Computed values

Cd10SSe9 [Cm]; GGA-PBEsol; effective mass of electrons 0.05 m₀
Co2PtNiSi4 [Pm, #6]; GGA-PBEsol; volume per atom 12.4 Å3/atom